DFT results

## BiSbSc2 (P6_3/mmc), under biaxial strain of +1% in the (0001) plane
HSE06 hybrid DFT results
lowest optical phonon at the zone centre (negative if imaginary): 57.18 cm⁻¹

## ordered LiHgP0.5Sb0.5 (R3m)
GGA-PBEsol results
lowest optical phonon at the zone centre (negative if imaginary): 28.22 cm⁻¹

## Co4NbNi (F-43m)
GGA-PBEsol results
lowest optical phonon at the zone centre (negative if imaginary): 79.15 cm⁻¹

## B3 beryllium selenide, under biaxial strain of -1.2% in the (111) plane
r2SCAN meta-GGA results
lowest optical phonon at the zone centre (negative if imaginary): 498.5 cm⁻¹

## CaLi2Te4Th (P2/m)
GGA-PBEsol results
lowest optical phonon at the zone centre (negative if imaginary): 43.80 cm⁻¹

## Ag3Pd (I4/mmm)
PET-OMat-S (machine-learned potential) results
lowest optical phonon at the zone centre (negative if imaginary): 113.8 cm⁻¹

## ordered In0.2Ga0.4Al0.4N (R3m)
r2SCAN meta-GGA results
lowest optical phonon at the zone centre (negative if imaginary): 73.47 cm⁻¹

## CsHNaP (P3m1), under an applied pressure of 1 GPa
SG4 results
lowest optical phonon at the zone centre (negative if imaginary): 98.05 cm⁻¹
mean electronic relative permittivity: 5.014
long-wavelength refractive index (mean over directions): 2.239